Computed values

With HSE06 (partly with r²SCAN force constants) + T-matrix and Boltzmann transport, we obtain for Se substituting for P in ZB indium phosphide (q = +1, no scattering by free electrons or holes) (remark: the same calculation in r2SCAN missed its lab check on dopants that give free carriers; the defect's scattering is probably a little low) a critical defect density n_c for a 10% loss of lattice thermal conductivity (LTC) at 300 K of 6.7e+18 cm^-3 and a critical defect density n_c for a 50% loss of lattice thermal conductivity (LTC) at 300 K of 1.2e+20 cm^-3.
With r²SCAN+rVV10, we obtain for the reaction Ru(EtCp)2 → C14H17Ru* + H* (by C-H scission; Ru(EtCp)2 = bis(ethylcyclopentadienyl)ruthenium) at a full inhibitor layer of isopropanol (bound by iPrOH → C3H7O* + ½ H2; 3.8 per nm²), less one molecule per cell, on bare ruthenium(0001) (supercell area of 1.57 nm²) (remark: the inhibitors move aside, over an unknown barrier) a q_Bader of the reacting Ru atom at the transition state of 0.08 e, a q_Bader of the reacting C atom at the transition state of -0.24 e and a q_Bader of the reacting H atom at the transition state of 0.01 e.
With transition-state theory on HSE06-D3(BJ)//r²SCAN+rVV10, we obtain for the reaction O-H* + O-WF5* → (O)2WF4* + HF (later ligand exchange; following O-H* + WF6 → O-WF5* + HF; the grafted W is bonded to one O of the surface) on hydroxylated α-Al2O3(0001), with 15.3 bridging OH per nm² (1.37 nm² cell) (remark: r2SCAN+rVV10 missed its lab check on barriers) a log10 k (k in s⁻¹) at 100 °C of -6.1, a log10 k (k in s⁻¹) at 200 °C of -2.4, a log10 k (k in s⁻¹) at 300 °C of -0.1 and a log10 k (k in s⁻¹) at 400 °C of 1.6.
Calculations on Ni–ligand bond scission in Ni(CH₃NC(CH₂)NCH₃)* forming Ni* and CH₃NC(CH₂)NCH₃* on NiSi₂(111) with Si termination with optB88-vdW//rev-vdW-DF2 (remark: the same calculation in rev-vdW-DF2 missed its lab check) yield a barrier height from the adsorbed reactant to the transition state of 0.83 eV.
Calculations on aqueous [Al(H2PO2)(H2O)5]²⁺ (octahedral, singlet, ligand bound by 1 O; ligand, in any protonation state: hypophosphite) with B3LYP-D4/C-PCM with no outer waters yield an Al–O(ligand) distance of 1.821 Å, a length of the shortest Al–OH₂ bond of 1.903 Å and a longest Al–water bond distance of 1.944 Å.
With DFT-HSE06, we obtain for (La, Ta) co-doped monoclinic ZrO₂ (P21/c) with 12.5% La and 12.5% Ta on the cation sites (zero stress, one Zr₂₄La₄Ta₄O₆₄ special quasirandom structure (SQS)) an ε_r^S (static, mean) of 23.8, a minimum principal value of the static relative permittivity tensor at fixed strain of 18.2, an intermediate principal static dielectric constant (strain-clamped) of 23.3 and a highest principal component of the static clamped-strain permittivity of 30.0.
Calculations on the gas-phase oxidative addition CoCp(CO) + HCl → CoHCpCl(CO) with ωB97X-D3(BJ) (remark: a species has a lower, rearranged form) yield a Co Hirshfeld charge (product) of 0.06 e.
With harmonic transition-state theory on optB88-vdW//rev-vdW-DF2, we obtain for HCO* dissociation to CO* + H* on Si-terminated PtSi(011) (cell axes ordered b < a < c) (remark: the same calculation in rev-vdW-DF2 missed its lab check on barriers) a log10 of the forward rate coefficient in s⁻¹ at 200 °C of 8.1, a log10 of the forward rate coefficient in s⁻¹ at 300 °C of 9.3, a log10 of the forward rate coefficient in s⁻¹ at 400 °C of 10.1 and a log10 k_b (s⁻¹ per site, unit coverages) at 300 °C of 6.4.
Calculations on a Zn atom (neighbours O at 1.88, 1.92, 2.07 and 2.18 Å; H at 1.74 Å; nearest metal Zn at 2.72 Å; 1.74 Å from the defect) at an O vacancy holding two H (charge +1; as two H on metals; the missing O was bonded to 2 In and 2 Zn; nearest metals In at 2.0 Å, In at 2.2 Å, Zn at 2.2 Å, Zn at 2.3 Å and Ga at 3.4 Å) in amorphous InGaZnO₄ with a low mass density of 5.24 g cm⁻³ with LAK on r²SCAN geometries (remark: a learned potential made the glass; this form is never the stable one in HSE06) yield an integrated s spin density within the atom's PAW sphere of -0.012 electrons, a spin-up minus spin-down p occupancy of the atom's PAW sphere of -0.003 electrons and a net spin of d character in the atom's projector augmented-wave sphere of 0.090 electrons.
Calculations on gaseous Ni(NH3) (name: amminenickel) with ωB97X-D3(BJ) (remark: a ground state's spin is unsure) yield a zero-point vibrational energy (ZPVE) of 1.020 eV, a lowest harmonic frequency of 289 cm^-1 and a highest vibrational frequency in the harmonic approximation of 3595 cm^-1.
Calculations on the transition state of the gas-phase oxidative addition Rh(acac)(CO) + CH3OH → RhH(CH3O)(acac)(CO) (singlet path; acac: acetylacetonate) with ωB97X-D3(BJ) yield a magnitude of the imaginary vibrational frequency of 1024 cm^-1 and a q_Hirshfeld (first reactant fragment) of 0.19 e.
Calculations on the Ru(CO)₃⁺ + CO + 2e⁻ channel in electron ionization of gas-phase Ru(CO)₄ with ωB97M-V//ωB97X-D3(BJ) (remark: not checked against measurements; unsure, as CCSD(T) disagrees) yield a thermodynamic threshold energy at 0 K of 8.77 eV.
Calculations on P on Zr's site in monoclinic ZrO2 in P21/c with r²SCAN with HSE06 band edges (remark: this method missed its lab check) yield an upper limit of the stable charge-state range of 1 e and a lowest thermodynamically stable charge state of -1 e.
With harmonic transition-state theory on r²SCAN+rVV10//rev-vdW-DF2, we obtain for the reaction SiI2N(C(CH3)(NCH(CH3)2))(CH(CH3)2)* → iPr-amd* + SiI2* on Co/Si-terminated CoSi(100) (iPr-amd: N,N'-diisopropylacetamidinate) (remark: the same calculation in rev-vdW-DF2 missed its lab check on barriers; the barrier may be too low, as DFT didn't follow the whole path; the slab's lower magnetic state isn't used) a log10 of the forward rate coefficient in s⁻¹ at 200 °C of 9.1, a log10 of the forward rate coefficient in s⁻¹ at 300 °C of 9.8, a log10 of the forward rate coefficient in s⁻¹ at 400 °C of 10.3 and a log10 k_b (s⁻¹ per site, unit coverages) at 300 °C of -2.3.
With DFT-r2SCAN, we obtain for a Si dangling bond (backed by two Si and one O) near the interface of SiO2 on Si(001) (model 3) (0.8 angstroms inside the silicon from interface 2) (remark: one site in one model; shallow levels aren't counted) a stable charge state at the Si VBM of 1 e and a q(E_F = E_C), Si of 0.00 e.
Calculations on an O atom (bonded to 1 In, 1 Ga and 1 Zn; 3.66 Å from the defect) at interstitial H (charge +1; as a hydroxyl; nearest metals Ga at 2.4 Å, Zn at 2.5 Å, Ga at 2.9 Å, In at 3.0 Å and In at 3.0 Å) in a-InGaZnO (In:Ga:Zn = 1:3:2) with HSE06 on r²SCAN geometries (remark: such values missed their lab check; a learned potential made the glass) yield a ¹⁷O C_Q of 5.43 MHz.